Crystal	Space group	Theory	Remark	Result
hexagonal CaPdAs	P-6m2	r²SCAN	metallic, and in good metals electrons carry most of the heat	electronic thermal conductivity at room temperature from the Wiedemann–Franz law (PBEsol) 35 W/(m K); Pugh's ratio B/G 2.36; longitudinal wave velocity 4.50 km/s; transverse elastic wave velocity v<sub>t</sub> 2.34 km/s; average speed of sound 2.62 km/s; Debye temperature (Θ<sub>D</sub>) 282 K; minimum lattice thermal conductivity κ<sub>min</sub> 0.67 W/(m K)
monoclinic C<sub>4</sub>H<sub>4</sub>ClNOS	P2<sub>1</sub>/c	r2SCAN+rVV10	-	minimum C–H interatomic distance 1.08 Å; minimum C–O interatomic distance 1.24 Å; closest C–C contact distance 1.35 Å; minimum C–N interatomic distance 1.39 Å; minimum N–S interatomic distance 1.69 Å; minimum C–Cl interatomic distance 1.70 Å
hexagonal Ce<sub>3</sub>BeCrS<sub>7</sub>	P6<sub>3</sub>	r²SCAN	-	occupied S 3p band center relative to the valence band maximum -3.33 eV
Ba2Pd6GaBi	C2/m	r²SCAN	-	average interband ε₂ between 800 and 2500 nm 26